First-principles data

Calculations on platinum atoms randomly occupying copper lattice sites in copper dialuminide (I4/mcm) (Cu-site fraction 9%, overall site fraction 2.9/100, no phonons, direction-averaged) with LDA + Kubo-Greenwood on PBEsol geometries yield a residual (zero-temperature) resistivity of 5.4 μΩ-cm and a ratio of residual resistivity ρ_0 to defect content of 1.9 μΩ cm per % of sites.
Calculations on Be incorporated on the Si sublattice (Be_Si) in 4H-silicon carbide (4H polytype, charge -1, spin 1/2, on the hexagonal site of Si, about Cs symmetry, nucleus: C with 4 Si at 1.89 to 1.90 Å, 2.95 Å from the atom with the most spin, mean of 2 alike) with r²SCAN on HSE06 geometries yield a N↑ − N↓ in the atom's Voronoi cell of 0.051 electrons.
Calculations on a C atom (bonded to 3 H and Zn; one of 2 alike) of intact adsorbed ZnMe2 on clean Ru(0001) surface (surface coverage 0.99 nm⁻²) with RPBE ΔSCF on r²SCAN+rVV10 geometries (remark: its lab check passed, but had no case like this; at best metastable, as a reacted form is lower) yield a binding energy of the C 1s photoemission line (zero at the Fermi level, calibrated using one measured line) of 283.29 eV.
Calculations on wz-AlN:Sr,Zr with 8.33% Sr and 8.33% Zr as percentages of all cation sites (unstressed, one Al40Sr4Zr4N48 SQS, +P to −P along the lowest unconstrained path located, 48 f.u. switched) with r2SCAN (remark: not checked against measurements) yield a switching barrier E_b of 71.7 meV per formula unit.
Calculations on an unsupported (111) film with a thickness of 1.24 nm, made of titanium disilicide (Fddd) (axes labelled so that a is shortest and c longest, 20-layer slab, both surfaces Si-terminated, cut plane 0.28 Å above the next Si layer, 4.4 H atoms/nm² in an ordered overlayer on the upper surface, T = 300 K, transport along [1-10]) with r2SCAN (remark: not checked against measurements; for the clean film: partly reconstructed from the ideal cut) yield a ballistic conductance normalized to the clean-film value in the same crystallographic direction of 0.689.
With HSE06, we obtain for an Y–Y defect pair (Y_La–Y_La) in hexagonal lanthana (charge -1, spin 1/2, about C1 symmetry, nucleus: La with 7 O at 2.36 to 2.89 Å, 3.73 Å from the atom with the most spin) (remark: the defect's images may have set the spin's place; the isotropic part lacks core polarization) an isotropic HFCC for lanthanum-139 of -15.5 MHz and an axial component T of the ¹³⁹La A-tensor (A∥ = a_iso + 2T) of 3.14 MHz.
With DD-PBE0 on HSE06 geometries, we obtain for Y on Hf's site next to interstitial H in HfZrO4 (Pc) (polar orthorhombic phase, Hf and Zr in alternate (001) planes, charge -1, spin 1/2, about C1 symmetry, nucleus: Hf with 7 O at 2.06 to 2.20 Å, 3.38 Å from the atom with the most spin) (remark: hardly checked against measurements for such a metal; this charge is never the stable one; the isotropic part lacks core polarization) an isotropic component of the ¹⁷⁷Hf hyperfine tensor of -5.59 MHz and a ¹⁷⁷Hf anisotropic hyperfine parameter b (A∥ = a + 2b) of 1.59 MHz.
With r²SCAN+rVV10, we obtain for Pt(MeCp)Me3 adsorbed on GaN(0001), with NH2 on three in four of the top Ga atoms and NH3 on the rest (coverage 0.95 per nm², intact) (remark: the slab has an unscreened polarization field) a sum of the net atomic Bader charges over the adsorbate of -0.01 e and a shift in the local vacuum level above the surface upon adsorption of -0.17 eV.
With PBEsol ΔSCF on HSE06 geometries, we obtain for an O atom (bonded to 2 Si at 1.65 to 1.69 Å with an angle of 144°; 1.1 Å from the defect's centre; 0.4 Å into the 4H-SiC from the interface at the Si face (0001) of 4H-SiC) at a C vacancy (charge 0; 1.3 Å into the 4H-SiC from the interface at the Si face (0001) of 4H-SiC) in a stack of SiO2 on the polar faces of 4H-SiC (remark: atoms' shifts narrowly missed their lab check; one small model of the interface; atoms move off their sites) an O 1s chemical shift relative to the same atom in the absence of the defect of -0.07 eV, an initial-state part of the defect-induced O 1s BE shift (same atom, with vs. without the defect) of 0.54 eV and an O 1s ΔBE, final-state part (with defect minus without, same atom) of -0.61 eV.
Calculations on a Zn–Y defect pair (Zn_Al–Y_Al) in wurtzite aluminum nitride (charge 0, spin 1/2, about Cs symmetry, nucleus: Al with 4 N at 1.85 to 1.91 Å, 3.38 Å from the atom with the most spin, mean of 2 alike) with HSE06 (remark: the isotropic part lacks core polarization) yield a smallest-magnitude principal value of the ²⁷Al hyperfine tensor of -2.31 MHz, a ²⁷Al principal hyperfine constant A_ii (middle in magnitude) of -3.33 MHz and a principal ²⁷Al hyperfine coupling of largest magnitude of -3.58 MHz.
With HSE06 at r²SCAN's lattice, we obtain for a H–Al defect pair (H_i–Al_Ge) in hexagonal germania (C1 geometry, q = 0) a H–O bond length at the defect of 0.979 Å, a H···O distance from the defect H atom to the nearest acceptor it points toward of 2.102 Å and a ⟨d(Al–O)⟩ over 3 O neighbors of the defect Al of 1.714 Å.
With PBEsol, we obtain for the Li interstitial (Li_i) in germanium-I (at the experimental lattice parameter, q = +1, point group T_d) a ⟨d(Li–Ge)⟩ (defect Li, 4 neighbors, 64-site cell, 1 k-point) of 2.537 Å.